Crystal; Symmetry; Case; Method; Remark; Result; measured
KH2PO3Se; Cm; +3.6% shear strain between [100] and [010]; mBJ; doubtful; hole effective mass (harmonic mean over directions) 3.594 m_0; -
SrNiF4; Cmcm; -; SOGGA; doubtful; hole effective mass (harmonic mean over directions) 2.773 m_0; -
C5H6N2O5; P-1; +1.2% biaxial strain in the (001) plane; rVV10; -; "hole effective mass (harmonic mean over directions) 2.165 m_0; strain-induced change in total energy 0.225 meV per atom; average in-plane normal stress (+ tensile, − compressive) 0.338 GPa"; -
Ga2AsP; Pmc21; -; PBEsol; -; "hole effective mass (harmonic mean over directions) 0.184 m_0; isotropic shear modulus μ (Hill approximation) 47.22 GPa; isotropic Young's modulus in the Voigt–Reuss–Hill (VRH) scheme 117.6 GPa; Poisson's ratio from the Hill-averaged bulk and shear moduli 0.245; empirical-model Hv 7.130 GPa"; -
C16H16N2Te4; P-1; -; r2SCAN+D3(BJ); doubtful; hole effective mass (harmonic mean over directions) 1.629 m_0; -
Cd4In2AsPN8; Pm; on the lattice of Zn4In2AsPN8; PBEsol; doubtful; hole effective mass (harmonic mean over directions) 1.158 m_0; -
C18H8B2N4O4; P-1; at 2 GPa; r2SCAN+rVV10; doubtful; hole effective mass (harmonic mean over directions) 0.912 m_0; -
CsS3I; R3m; -; PBEsol; -; hole effective mass (harmonic mean over directions) 2.091 m_0; -
zincblende cadmium monosulfide; -; +2.25% shear strain between [110] and [001]; TASK; -; hole effective mass (harmonic mean over directions) 0.441 m_0; unstrained CdS (wurtzite, zincblende): hole mass = 0.8 m_e (300 K)
Cs2NaLi2Br5; P-1; -; PBEsol; doubtful; hole effective mass (harmonic mean over directions) 1.252 m_0; -
C6H16O14; P-1; -; rVV10; -; hole effective mass (harmonic mean over directions) 1.843 m_0; -
zincblende beryllium selenide; -; -2% biaxial strain in the (111) plane; LDA; -; hole effective mass (harmonic mean over directions) 0.341 m_0; -